formula & case & method & remark & ⁶⁷Zn quadrupole coupling constant (C_Q) [MHz] & η$_{Q}$ \\
\hline
amorphous In-Ga-Zn-O (In:Ga:Zn = 2:1:3) & Zn atom (neighbours O at 1.87, 2.06 and 2.09 Å; H at 1.61 Å; nearest metal Zn at 2.70 Å; 1.61 Å from the defect) at interstitial H (charge -1; as H on metal; nearest metals Zn at 1.6 Å, Zn at 1.9 Å, Zn at 2.1 Å, Zn at 2.3 Å and Zn at 3.0 Å) & LAK on r2SCAN geometries & such values missed their lab check; a learned potential made the glass; usually not the lowest form at this charge; the sign means little, as η is near 1 & 38.9 & 0.87 \\